Within HSE06, the ZnHfN2(11-20) surface (space group R-3m, rhombohedral) (film thickness 8.3 Å) is found to have a surface energy σ of 1.4 J/m^2. Within rVV10, a sheet of TiSnSSe3 (space group Cm) (2 layers) is found to have a density of states within about 0.2 eV of the Fermi energy of 0.254 states/eV per atom. Within PBEsol, Cu(i)^{0} in In2Ga3N5 (space group I-4m2, tetragonal) (50-atom supercell, elemental reference states) is found to have a formation energy of 3.4 eV. Bi(Sn) in Na2CoSnO4 (space group P2/m, monoclinic) (1 out of 4) was studied in PBEsol, where its net spin magnetisation per cell equals 13 Bohr magnetons and its maximum local spin moment equals 2.616 Bohr magnetons. Li(Zn) (site 2 of 3) in Ba2Zn4In3Sn (space group P-4m2, tetragonal) (1 out of 16) was studied in WC (remark: doubtful: it includes the strain energy of another functional's geometry), where its ΔE_sub equals -0.3 eV. the MnNiCu2(100) surface (space group I-4m2, tetragonal) (film thickness 7.2 Å) was studied in r2SCAN, where its net magnetization equals 1.2 μ_B/atom. Ta3V3CrGa (space group R3) was studied in PBEsol, where its polycrystalline longitudinal sound velocity equals 5.204 km/s, its transverse elastic wave velocity in the polycrystal equals 2.681 km/s and its θ_D from elastic constants equals 364.7 K. A neutral Ti-on-Sb antisite (next to 10 Ti) in Ti10PtSb5 (space group I422) (32-atom cell, from the pure elements) was studied in r²SCAN+D3(BJ)-ATM+SOC (remark: doubtful: it includes the strain energy of another functional's geometry), where its formation energy equals 2.3 eV. The (100) surface of Hf6FeNi (space group I4/mmm) (11.2 Å film) was studied in vdW-DF3-opt1, where its WF equals 4.1 eV. Within LDA, the Zr5Ru(110) surface (space group P4/mmm, tetragonal) (film thickness 9.2 Å) is found to have a WF of 3.4 eV. Within HISS, kesterite-type CZTSe is found to have a computed E_LUMO − E_HOMO of 1.414 eV. SrMnTeO6 (space group P312) was studied in PET-OMat-S (machine-learned potential), where its volume equals 14 A^3/atom. Within r2SCAN, V(Sc)^{0} (site 2 of 2) in MgSc3Pd12 (space group P4/mmm, tetragonal) (supercell size: 32 atoms) is found to have a mean outward relaxation of the nearest neighbours around the defect of -0.047 angstrom and a largest atomic shift in the host crystal of 0.131 angstrom. CaNb2Pt2 (space group Fmmm, orthorhombic) was studied in PBEsol, where its D_calc equals 10.10 g/cm3, its average distance from each atom to its closest neighbor equals 2.725 angstrom and its avg. distance from Pt to its 5 NNs equals 2.637 angstrom. Te(Se) (site 2 of 7) in Hf2Zr2SSe7 (space group P3m1, trigonal) (1 out of 28) was studied in r²SCAN+D3(BJ), where its ΔE_sub equals 0.8 eV. Within r²SCAN+SOC, Ti4TaRu3Cu2 (space group Cm, monoclinic) is found to have a density of states within about 0.4 eV of the Fermi energy of 0.619 states/eV per atom. Y4ZnAl (space group P4/mmm) was studied in PET-OMat-S (machine-learned potential), where its lowest optical phonon frequency at Γ (imaginary shown as negative) equals 67.87 cm^-1. Within rigid-ion Morse (force field), MgSc2SnO6 (space group P-3m1, trigonal) is found to have a G_VRH of 25.69 GPa, a Young's modulus E in the Hill approximation of 72.97 GPa, a second-order elastic constant C11 of 235.2 GPa, a second-order elastic constant C12 of 162.2 GPa, a second-order elastic constant C13 of 121.4 GPa and a second-order elastic constant C33 of 156.5 GPa. Within HSE12s, a neutral Ag vacancy in BaMgAg (space group P4/nmm) (24-atom cell) is found to have a density of states within about 0.4 eV of the Fermi energy of 0.689 states/eV per atom. Within MS-B86bl, Au(Pd) in PdAg5 (space group Cmmm, orthorhombic) (1 out of 6) (remark: doubtful: it includes the strain energy of another functional's geometry) is found to have a ΔE_sub of 0.0 eV. Ni(Co) in CoPdCuSn (space group P3m1, trigonal) (1 out of 9) was studied in r2SCAN, where its density of states within about 0.4 eV of the Fermi energy equals 0.839 states/eV per atom. A (010) film of Sc2PtPdGa4 (about 8 Å thick (on the ordered crystal's own axes), with Sn for the outermost Ga) was studied in PBEsol, where its WF equals 4.1 eV. Within MACE-MPA-0 (machine-learned potential), NbNiSi (space group P4/nmm, tetragonal) is found to have a G_VRH of 97.02 GPa, a Young's modulus E in the Hill approximation of 251.9 GPa, a second-order elastic constant C11 of 278.1 GPa, a second-order elastic constant C12 of 175.9 GPa, a second-order elastic constant C13 of 154.3 GPa and a second-order elastic constant C33 of 350.0 GPa. Cd(Ga) (site 4 of 5) in InGa5P4As2 (space group Cm, monoclinic) (1 out of 15) was studied in MS0 (remark: doubtful: it includes the strain energy of another functional's geometry), where its ΔE_sub equals 1.4 eV. TiVWMn (space group F-43m, cubic) was studied in r2SCAN, where its density of states within about 0.4 eV of the Fermi energy equals 1.092 states/eV per atom. Pd2TeSe6 (space group P-31m, trigonal) was studied in HISS, where its computed band gap equals 0.0 eV. LaY2ScP4 (space group P2/m, monoclinic) was studied in HSE12s, where its density of states within about 0.4 eV of the Fermi energy equals 0.064 states/eV per atom. Within BEEF-vdW, the (001) surface of HfAs (space group Cmcm) (4.4 Å film) is found to have a density of states within about 0.2 eV of the Fermi energy of 0.637 states/eV per atom. Within HISS, the GdSeO3Cl(010) surface (space group Pnma, orthorhombic) (film thickness 3.5 Å) is found to have an EA of 1.8 eV. Within MACE-MPA-0+D3(BJ) (machine-learned potential), Bi(Se) (site 4 of 4) in InGaSe2 (space group P3m1, trigonal) (1 out of 16) is found to have a ΔE_sub of 1.7 eV. Within HSE06, V substituting for Nb in rhombohedral KNbO3 (space group R3m) (25% V) is found to have a computed widest gap in the density of states around E_F of 3.834 eV and a computed E_LUMO − E_HOMO of 3.834 eV. La(Ir)^{0} (site 1 of 3) in La4Ir3Cu (space group Pmm2, orthorhombic) (supercell size: 32 atoms) was studied in r2SCAN, where its density of states within about 0.4 eV of the Fermi energy equals 0.671 states/eV per atom.